Computed values

Task: estimate the r²SCAN+rVV10 shifted to the HSE06 gap result for C12H9ClN2O4 (P-1).
Answer: static index of refraction (electronic only) 1.96, high-frequency dielectric constant 3.83, index of refraction at 589 nm 2.23, double refraction at long wavelengths 0.809, birefringence at a wavelength of 589 nm 1.185 and photon energy hν at the 1 per micron onset of direct absorption 2.18 eV

Q: What does r²SCAN+rVV10 shifted to the HSE06 gap give for Ag2PtF6 (R-3)?
A: The static index of refraction (electronic only) is 1.79, the high-frequency dielectric constant is 3.20, the index of refraction at 589 nm is 1.82, the double refraction at long wavelengths is 0.089, the birefringence at a wavelength of 589 nm is 0.106 and the Vd is 30.

Task: estimate the r²SCAN shifted to the HSE06 gap result for CsRbK2Sb2O5 (Cm).
Answer: static index of refraction (electronic only) 1.78, high-frequency dielectric constant 3.17, index of refraction at 589 nm 1.83, double refraction at long wavelengths 0.071, birefringence at a wavelength of 589 nm 0.083 and Vd 20

Task: estimate the r²SCAN shifted to the HSE06 gap result for Tl2AmP4O12 (I-4).
Answer: static index of refraction (electronic only) 1.87, high-frequency dielectric constant 3.49, index of refraction at 589 nm 1.77, double refraction at long wavelengths 0.046, birefringence at a wavelength of 589 nm 0.047 and photon energy hν at the 1 per micron onset of direct absorption 1.40 eV

Q: What does r²SCAN+rVV10 shifted to the HSE06 gap give for C10H10FeN12O2 (P21/c)?
A: The static index of refraction (electronic only) is 1.92, the high-frequency dielectric constant is 3.67, the index of refraction at 589 nm is 2.02, the double refraction at long wavelengths is 0.521, the birefringence at a wavelength of 589 nm is 0.683 and the photon energy hν at the 1 per micron onset of direct absorption is 2.78 eV.

Q: What does r²SCAN+U shifted to the HSE06 gap give for BiCrO4 (Cmcm)?
A: The static index of refraction (electronic only) is 2.22, the high-frequency dielectric constant is 4.95, the index of refraction at 589 nm is 2.34, the double refraction at long wavelengths is 0.213, the birefringence at a wavelength of 589 nm is 0.250 and the photon energy hν at the 1 per micron onset of direct absorption is 2.42 eV.

Q: What does r²SCAN+rVV10 shifted to the HSE06 gap give for CsCaICl2 (P4/mmm)?
A: The static index of refraction (electronic only) is 1.73, the high-frequency dielectric constant is 2.98, the index of refraction at 589 nm is 1.76, the double refraction at long wavelengths is 0.022, the birefringence at a wavelength of 589 nm is 0.026 and the Vd is 36.

Task: estimate the r²SCAN+rVV10 shifted to the HSE06 gap result for Tl2LaCeS4 (P2/m).
Answer: static index of refraction (electronic only) 2.34, high-frequency dielectric constant 5.46, index of refraction at 589 nm 2.43, double refraction at long wavelengths 0.002, birefringence at a wavelength of 589 nm 0.006 and photon energy hν at the 1 per micron onset of direct absorption 2.86 eV

Q: What does r²SCAN+rVV10 shifted to the HSE06 gap give for Ga2TeS2 (I41md)?
A: The static index of refraction (electronic only) is 2.49, the high-frequency dielectric constant is 6.22, the index of refraction at 589 nm is 2.66, the double refraction at long wavelengths is 0.024, the birefringence at a wavelength of 589 nm is 0.018 and the Vd is 12.

Q: What does r²SCAN shifted to the HSE06 gap give for BaSrF4 (R-3m)?
A: The static index of refraction (electronic only) is 1.48, the high-frequency dielectric constant is 2.20, the index of refraction at 589 nm is 1.49, the double refraction at long wavelengths is 0.002, the birefringence at a wavelength of 589 nm is 0.002 and the Vd is 97.

Task: estimate the r²SCAN shifted to the HSE06 gap result for K2UGeO6 (P42/m).
Answer: static index of refraction (electronic only) 1.76, high-frequency dielectric constant 3.11, index of refraction at 589 nm 1.79, double refraction at long wavelengths 0.063, birefringence at a wavelength of 589 nm 0.061 and Vd 36

Q: What does r²SCAN shifted to the HSE06 gap give for MgRuF6 (R-3)?
A: The static index of refraction (electronic only) is 1.61, the high-frequency dielectric constant is 2.59, the index of refraction at 589 nm is 1.65, the double refraction at long wavelengths is 0.023, the birefringence at a wavelength of 589 nm is 0.042 and the photon energy hν at the 1 per micron onset of direct absorption is 2.57 eV.